Calculated properties

Compound	Symmetry	System	Theory	Remark	E_surf [J/m²]
Mn2Co2SiGe	P-6m2	(11-20) surface, 7.9 Å film	vdW-DF2	doubtful: it includes the strain energy of another functional's geometry	1.11
orthorhombic ordered In0.2Ga0.6Al0.2P(100) surface	Imm2	film thickness 5.9 Å	DFT-HSE06	doubtful: it includes the strain energy of another functional's geometry	0.89